Simulation summary

* C [Fd-3m], uniaxial tension along [100] superimposed on a constant hydrostatic pressure of 8 GPa, other stress components relaxed, stress and strain relative to the hydrostatic state: DFT-r2SCAN shortest C-C distance (among the unstrained crystal's neighbours, at the highest stress) 1.76 Å, longest C-C distance (among the unstrained crystal's neighbours, at the highest stress) 1.76 Å
* (20-23) twin boundary in WC-type WC: DFT-r2SCAN shortest C-C distance 1.58 Å, shortest C-W distance 2.06 Å, shortest W-W distance 2.54 Å